Simulation summary

Formula	System	Method	Remark	Result
dissociation of adsorbed Ni(PF$_3$)$_3$ into adsorbed Ni(PF$_3$)$_2$ and PF$_3$ on the Al-terminated Ni$_2$Al$_3$(10$\bar{1}$1) surface	-	r2SCAN+rVV10//rev-vdW-DF2	the same calculation in rev-vdW-DF2 missed its lab check; no saddle was found on the path; the top lies below the separated reactants or products	energy of the highest point on the proposed path relative to the adsorbed reactant -0.05 eV
dissociation of adsorbed MoBr$_3$ into adsorbed MoBr$_2$ and Br on Mo/Si-terminated tetragonal MoSi$_2$(110)	-	r2SCAN+rVV10//rev-vdW-DF2	the same calculation in rev-vdW-DF2 missed its lab check; no saddle, and the path may rise further; the top lies below the separated reactants or products	energy of the highest point on the proposed path relative to the adsorbed reactant -0.20 eV
bond scission in Al(CH$_3$)$_3$* to give Al(CH$_3$)$_2$* and CH$_3$* on Mo(110) with a pre-existing N(CH$_3$)$_2$ adlayer of density 4.5 nm⁻²	1.12 nm² cell	RPBE//rev-vdW-DF2	the layer rearranges into a higher form than its reference, and a lower one may exist; the barrier may be far too high, as the top wasn't joined to the reactant; no saddle, as the path falls straight to the products; the reactant is unbound in this method, so this means little	energy of the highest point on the proposed path relative to the adsorbed reactant 3.03 eV
the reaction Ta(NH2)I5* → Ta(NH2)I4* + I* on N-terminated ε-TaN(10-11)	-	RPBE//rev-vdW-DF2	no saddle, as the path falls straight to the products	energy of the highest point on the proposed path relative to the adsorbed reactant 0.00 eV
SiFI(a) → SiF(a) + I(a) on Ti$_5$Si$_3$(0001)-Si/Ti	-	rev-vdW-DF2	this method missed its lab check; the program warned about an electronic state; the barrier may be far too high, as the top wasn't joined to the reactant; no saddle, as the path falls straight to the products	energy of the highest point on the proposed path relative to the adsorbed reactant 0.69 eV
reaction Ru(tmm)(CO)3* → Ru(CO)3* + tmm* on Ru(10-15) precovered with 8.9 NH per nm²	1.69 nm² cell, tmm: trimethylenemethane	r2SCAN+rVV10//rev-vdW-DF2	the same calculation in rev-vdW-DF2 missed its lab check on clean surfaces' barriers; no saddle, as the path falls straight to the products; the top lies below the separated reactants or products	energy of the highest point on the proposed path relative to the adsorbed reactant -0.08 eV; peak energy of the proposed reaction pathway with respect to the gaseous reactant -2.39 eV
reaction Al(C2H5)3* → Al(C2H5)2* + C2H5* on Al-terminated θ-CuAl2(001) precovered with 1.1 iPr-amd per nm²	1.83 nm² cell, iPr-amd: N,N'-diisopropylacetamidinate	RPBE//rev-vdW-DF2	the surface itself rearranges; the layer rearranges into a higher form than its reference, and a lower one may exist; no saddle was found on the path; the reactant is unbound in this method, so this means little	energy of the highest point on the proposed path relative to the adsorbed reactant 0.02 eV
conversion of surface-bound HCOOH to surface-bound COOH and one H adatom on Rh(211) with acac preadsorbed at an areal density of 1.7 nm⁻²	1.78 nm² cell, acac: acetylacetonate	RPBE//rev-vdW-DF2	no saddle, as the path falls straight to the products	energy of the highest point on the proposed path relative to the adsorbed reactant 0.26 eV; energy at the proposed path's maximum minus that of the non-interacting adsorbed products 1.15 eV
reaction NiCp(NO)* → Ni(Cp)* + NO* on Al-terminated NiAl(100)	-	r2SCAN+rVV10//rev-vdW-DF2	the same calculation in rev-vdW-DF2 missed its lab check; an adsorbate's ring lies on the surface, and has nearly left its metal; it probably has a faster way to split; no saddle, as the path falls straight to the products	energy of the highest point on the proposed path relative to the adsorbed reactant 0.17 eV
decomposition of surface-bound O$_3$ to surface-bound O$_2$ and oxygen adatom on Ni(111)	-	r2SCAN+rVV10//rev-vdW-DF2	the same calculation in rev-vdW-DF2 missed its lab check; a stray imaginary mode, so a lower structure may lie near; it probably has a faster way to split; no saddle, as the path falls straight to the products; further bonds break past the saddle	energy of the highest point on the proposed path relative to the adsorbed reactant 0.00 eV
the reaction SiBr2N(CH3)2* → SiBrN(CH3)2* + Br* on Si-terminated HfSi(210) (axes b < c < a)	-	rev-vdW-DF2	this method missed its lab check; a bond is so stretched that an adsorbate may be little more than its pieces; no saddle was found on the path	energy of the highest point on the proposed path relative to the adsorbed reactant 0.01 eV
the reaction SiH2Cl2* → SiHCl2* + H* on Ru/Si-terminated CsCl-type RuSi(110) precovered with 16.5 Ru per nm²	0.97 nm² cell	optB88-vdW//rev-vdW-DF2	the same calculation in rev-vdW-DF2 missed its lab check on clean surfaces' barriers; the program warned about an electronic state; an adsorbed state may be short-lived; it may split as it lands; the surface itself rearranges; no saddle was found on the path; further bonds break past the saddle	energy of the highest point on the proposed path relative to the adsorbed reactant 0.09 eV
reaction Mo(NH3)Cp2* → Mo(NH3)(Cp)* + (Cp)* on Mo/N-terminated β-Mo2N(001)	-	RPBE//rev-vdW-DF2	an adsorbate's ring lies on the surface, and has nearly left its metal; the barrier may be far too high, as the path may not begin at the reactant's lowest pose; no saddle was found on the path; the top lies below the separated reactants or products	energy of the highest point on the proposed path relative to the adsorbed reactant -0.03 eV
RuO$_3$(a) → RuO$_2$(a) + O(a) on RuAl(110)-Al/Ru	-	r2SCAN+rVV10//rev-vdW-DF2	the same calculation in rev-vdW-DF2 missed its lab check; the barrier may be far too high, as the top wasn't joined to the reactant; no saddle, as the path falls straight to the products; the slab's lower magnetic state isn't used	energy of the highest point on the proposed path relative to the adsorbed reactant 0.09 eV; peak energy of the proposed reaction pathway with respect to the gaseous reactant -5.80 eV
bond-breaking step AlH(CH$_3$)$_2$* → AlH(CH$_3$)* + CH$_3$* on η2-CuAl(001) (b < c < a) terminated in Al/Cu	-	RPBE//rev-vdW-DF2	no saddle was found on the path	energy of the highest point on the proposed path relative to the adsorbed reactant 0.09 eV; peak energy of the proposed reaction pathway with respect to the gaseous reactant -0.93 eV